First-principles data

With r2SCAN meta-GGA, we obtain for the (011) face of orthorhombic LiB₁₃C₂ (Imma, #74) (outermost layer Li, subsurface 2 B, from the bulk band edges) an ionization energy of 4.65 eV.

With HSE06 hybrid DFT, we obtain for a disordered solid solution of InSb₀.₀₂₃N₀.₉₇₇ (P6₃mc, #186) a theoretical band-gap energy (incl. SOC) of 0.37 eV.

With PBE0, we obtain for a nearest-neighbor Mg_Zr–Sr_Zr pair in baddeleyite (ZrO₂) a binding energy (energy released on pairing) for Mg_Zr²⁻ + Sr_Zr²⁻ → (Mg_Zr–Sr_Zr)⁴⁻ of -0.51 eV.

With r2SCAN+rVV10 with HSE06 band edges, we obtain for Cu vacancy in CuCdAlTe3 (Cm) (in the growth that favours it most) a defect formation energy ΔHD,q (q = 0, EF = EV) of 0.53 eV and a defect formation energy ΔHD,q (q = -1, EF = EV) of 0.57 eV.